Simulation summary

CrK<sub>3</sub>H<sub>6</sub> in No. 225 by MACE-MPA-0 (machine-learned potential) (remark: without LO-TO splitting) → highest-frequency Γ mode without LO–TO splitting 1618 cm-1
CoCu2Al4 in R-3m by PBEsol (remark: without LO-TO splitting) → highest-frequency Γ mode without LO–TO splitting 349 cm-1
Ti2Ru3Ni2Al3 in C2/m by MACE-MPA-0 (machine-learned potential) (remark: without LO-TO splitting) → highest-frequency Γ mode without LO–TO splitting 321 cm-1
Zn<sub>2</sub>Ni<sub>4</sub>La in No. 139 by MACE-MPA-0 (machine-learned potential) (remark: without LO-TO splitting) → highest-frequency Γ mode without LO–TO splitting 242 cm-1
GaTi<sub>3</sub>O in No. 63 by MACE-MPA-0 (machine-learned potential) (remark: without LO-TO splitting) → highest-frequency Γ mode without LO–TO splitting 430 cm-1
CaLa2O2 in I4/mmm by PBEsol (remark: without LO-TO splitting) → highest-frequency Γ mode without LO–TO splitting 393 cm-1
InZr<sub>2</sub>Mg in No. 139 by PET-OMat-S (machine-learned potential) (remark: without LO-TO splitting) → highest-frequency Γ mode without LO–TO splitting 261 cm-1
PdMgSrBa in No. 160 by AM05 (remark: without LO-TO splitting) → highest-frequency Γ mode without LO–TO splitting 266 cm-1
ordered GeSe<sub>0.5</sub>Te<sub>0.5</sub> in No. 26 by rev-vdW-DF2 (remark: without LO-TO splitting) → highest-frequency Γ mode without LO–TO splitting 205 cm-1
Pt<sub>5</sub>Ru<sub>3</sub> in No. 123 by PBEsol (remark: without LO-TO splitting) → highest-frequency Γ mode without LO–TO splitting 221 cm-1
Al<sub>8</sub>Cu<sub>2</sub>Co<sub>3</sub> in No. 65 by PBEsol (remark: without LO-TO splitting) → highest-frequency Γ mode without LO–TO splitting 380 cm-1
Zr2VN2 in C2/m by MACE-MPA-0 (machine-learned potential) (remark: without LO-TO splitting) → highest-frequency Γ mode without LO–TO splitting 547 cm-1
NbLa<sub>6</sub>O<sub>12</sub> in No. 148 by MACE-MPA-0 (machine-learned potential) (remark: without LO-TO splitting) → highest-frequency Γ mode without LO–TO splitting 657 cm-1
AlPtBa<sub>2</sub> in No. 160 by WC (remark: doubtful: it relaxed to a cell whose proportions differ from the given one's by over 8%; without LO-TO splitting) → highest-frequency Γ mode without LO–TO splitting 277 cm-1
Al<sub>2</sub>AuTi<sub>3</sub> in No. 123 by EAM (force field) (remark: without LO-TO splitting) → highest-frequency Γ mode without LO–TO splitting 269 cm-1
CoMo<sub>4</sub>Nb<sub>5</sub> in No. 123 by PET-OMat-S (machine-learned potential) (remark: without LO-TO splitting) → highest-frequency Γ mode without LO–TO splitting 249 cm-1
PdTl2F6 in P-3m1 by LDA (remark: without LO-TO splitting) → highest-frequency Γ mode without LO–TO splitting 584 cm-1
Hf10Ga6N in P-31m by PBEsol (remark: without LO-TO splitting) → highest-frequency Γ mode without LO–TO splitting 453 cm-1
GaPdRhBa<sub>2</sub> in No. 129 by PET-MAD-S 1.6 (machine-learned potential) (remark: without LO-TO splitting) → highest-frequency Γ mode without LO–TO splitting 224 cm-1
NiHf<sub>2</sub>C in No. 63 by PBEsol (remark: without LO-TO splitting) → highest-frequency Γ mode without LO–TO splitting 629 cm-1
AlZn<sub>4</sub>Sc<sub>5</sub> in No. 123 by PET-OMat-S (machine-learned potential) (remark: without LO-TO splitting) → highest-frequency Γ mode without LO–TO splitting 268 cm-1
NbPo<sub>2</sub>H in No. 160 by rVV10 (remark: without LO-TO splitting) → highest-frequency Γ mode without LO–TO splitting 756 cm-1
PtCo<sub>2</sub>Ir in No. 166 by PBEsol (remark: without LO-TO splitting) → highest-frequency Γ mode without LO–TO splitting 267 cm-1
CoFe<sub>3</sub>Mn in No. 8 by MACE-MPA-0 (machine-learned potential) (remark: without LO-TO splitting) → highest-frequency Γ mode without LO–TO splitting 258 cm-1
CaCuAs in P-6m2 by PBEsol (remark: without LO-TO splitting) → highest-frequency Γ mode without LO–TO splitting 244 cm-1
In<sub>8</sub>Au<sub>3</sub>Pd<sub>2</sub> in No. 65 by LDA (remark: without LO-TO splitting) → highest-frequency Γ mode without LO–TO splitting 190 cm-1
MoNb<sub>8</sub> in No. 139 by PET-MAD-S 1.6 (machine-learned potential) (remark: without LO-TO splitting) → highest-frequency Γ mode without LO–TO splitting 196 cm-1
Mo<sub>6</sub>Nb<sub>5</sub>Ti in No. 71 by PET-MAD-S 1.6 (machine-learned potential) (remark: without LO-TO splitting) → highest-frequency Γ mode without LO–TO splitting 239 cm-1
CsClF<sub>6</sub> in No. 148 by SevenNet-l3i5 (machine-learned potential) (remark: without LO-TO splitting) → highest-frequency Γ mode without LO–TO splitting 560 cm-1
CuPd<sub>2</sub>Mg<sub>6</sub> in No. 164 by PBEsol (remark: without LO-TO splitting) → highest-frequency Γ mode without LO–TO splitting 313 cm-1
LaScRhSi2 in I-4m2 by MACE-MPA-0 (machine-learned potential) (remark: without LO-TO splitting) → highest-frequency Γ mode without LO–TO splitting 342 cm-1
Al<sub>3</sub>NiCa<sub>3</sub>Si<sub>2</sub> in No. 189 by PBEsol (remark: without LO-TO splitting) → highest-frequency Γ mode without LO–TO splitting 327 cm-1